First-principles data

At the rVV10 level, a 2D sheet of MgSn2O3 (space group Pmm2) (2L) shows a cleavage energy Ecl of 0.43 J/m2.
At the r²SCAN+rVV10 level, a 2D sheet of WMoTe4 (space group Cmm2) (number of layers: 1) shows a cleavage energy Ecl of 0.32 J/m2.
At the PET-MAD-S 1.6+D3(BJ) (machine-learned potential) level, a 2D sheet of TaOI2 (space group C2/m) (2L) shows a cleavage energy Ecl of 0.30 J/m2.
At the PET-OMat-S+D3(BJ) (machine-learned potential) level, a 2D sheet of ZrSSe (space group Pmn2_1) (3L) shows a cleavage energy Ecl of 0.42 J/m2.
According to HSE06+D3, a 2D sheet of WSTe (space group Pm) (2L) has a cleavage energy Ecl of 0.37 J/m2.
According to LDA, a 2D sheet of V2CS2 (space group P-3m1) (number of layers: 1) has a cleavage energy Ecl of 0.28 J/m2.
At the optB88-vdW level, a 2D sheet of CaTlSCl (space group R3m) (3L) shows a cleavage energy Ecl of 0.76 J/m2.
According to r²SCAN+D3(BJ)-ATM, a 2D sheet of GaBNP (space group C2/m) (5L) has a cleavage energy Ecl of 0.41 J/m2.
At the r²SCAN+D3(BJ) level, a 2D sheet of CaFAt (space group P4/nmm) (3L) shows a cleavage energy Ecl of 0.26 J/m2.
According to r²SCAN+D3(BJ), a 2D sheet of CuSe2Cl (space group P2_1/c) (3L) has a cleavage energy Ecl of 0.34 J/m2.
At the SevenNet-l3i5+D3(BJ) (machine-learned potential) level, a 2D sheet of InGeS3 (space group P-31m) (4L) shows a cleavage energy Ecl of 0.33 J/m2.
According to HSE06+D3, a sheet of BiSF (space group P3m1) (2 layers) has a cleavage energy Ecl of 0.29 J/m2.
According to r²SCAN+D3(BJ), a 2D sheet of TaSe2 (space group Cmce) (number of layers: 1) has a cleavage energy Ecl of 0.42 J/m2.
According to r²SCAN+rVV10, a 2D sheet of In2SiS2Se (space group P-1) (number of layers: 1) has a cleavage energy Ecl of 0.37 J/m2.
According to rVV10, a sheet of PtSSe (space group Cm) (2 layers) has a cleavage energy Ecl of 0.51 J/m2.
According to rVV10, a 2D sheet of VSe2 (space group Cmce) (4L) has a cleavage energy Ecl of 0.46 J/m2.
According to HSE06+D3, a 2D sheet of TeSe2 (space group C2) (2L) has a cleavage energy Ecl of 0.24 J/m2.
According to r²SCAN+D3(BJ), a 2D sheet of ZrBrCl (space group R3m) (3L) has a cleavage energy Ecl of 0.33 J/m2.
At the rev-vdW-DF2 level, a 2D sheet of CuClI (space group C2/m) (number of layers: 1) shows a cleavage energy Ecl of 0.29 J/m2.
According to r²SCAN+D3(BJ), a 2D sheet of CdCl2 (space group R-3m) (number of layers: 1) has a cleavage energy Ecl of 0.19 J/m2.
At the rVV10 level, a 2D sheet of Nb2RhS6 (space group C2/m) (2L) shows a cleavage energy Ecl of 0.48 J/m2.
According to rVV10, a 2D sheet of CoSe (space group R-3m) (4L) has a cleavage energy Ecl of 0.47 J/m2.
According to rVV10, a 2D sheet of FeOCl-type ZrNCl (2L) has a cleavage energy Ecl of 0.28 J/m2.
At the PET-MAD-S 1.6+D3(BJ) (machine-learned potential) level, a 2D sheet of At (space group Cmce) (4L) shows a cleavage energy Ecl of 0.28 J/m2.